Computed values

| compound | symmetry | system | functional | result |
|---|---|---|---|---|
| Ni3Pd2 | Immm | spins ferromagnetic | LDA | calculated bandgap energy 0.00 eV |
| NbTl3Se4 | I-43m | on the lattice of Tl3VSe4 | PBE | harmonic mean of the directional hole effective masses 0.669 m0 |
| Ni2OSBr2 | Pmm2 | - | optB88-vdW | magnetic moment 0.07 Bohr magnetons per atom |
| TiNbRu4Al2 | P4/mmm | +2% biaxial strain in the (001) plane, other dimensions held | WC | mean density of states in a window of roughly ±0.2 eV centred on E_F 0.660 states/eV per atom |